Simulation summary

Q: What does DFT-r2SCAN give for rhombohedral Tl3SeF [R3c]?
A: The cell volume per atom is 28.7 Å3/atom.

Task: estimate the r2SCAN+U result for orthorhombic ZnFeO2 [Fdd2].
Answer: calculated density 5.25 g/cm^3 and ΔE vs. competing phases 54 meV per atom

Task: estimate the r2SCAN+U result for orthorhombic MnTi5Sb2O16 [Pmmm].
Answer: cell volume per atom 10.9 Å3/atom

Task: estimate the r2SCAN+rVV10 result for hexagonal Rb3VCl5 [P63/mcm].
Answer: cell volume per atom 27.4 Å3/atom